Calculated properties

Q: What does MS-PBEl give for tetragonal Al$_{10}$NiPtTi$_{2}$ [I4/mmm] (remark: doubtful: it includes the strain energy of another functional's geometry)?
A: The mixing enthalpy with respect to P4/mmm TiNiAl$_{5}$ and P4/mmm TiPtAl$_{5}$ is 1.759 meV/atom.